We ran DFT-r2SCAN on an intermetallic TiZn2Sn(221) slab (P4/mmm) and found that its work function is 4.2 eV.
When an intermetallic FeNi(001) slab (I4_1/amd) is calculated with DFT-r2SCAN, the work function is 4.6 eV.